When interstitial Au in ZrO2 (Pca21) is calculated with r2SCAN meta-GGA (remark: this charge state isn't settled), the closest gold–oxygen distance, charge state -4 is 2.42 Å and the closest gold–oxygen distance, charge state -5 is 2.46 Å.

When a gold-for-dysprosium substitution in dysprosium sesquioxide (Ia-3, #206) (substitutional on Wyckoff letter d (multiplicity 24), surrounded by 6 oxygen atoms averaging 2.28 Å away) is calculated with HSE06 hybrid DFT, the closest gold–oxygen distance, charge state -4 is 2.44 Å and the magnitude of the Au displacement from its lattice site for defect charge -4 is 1.27 Å.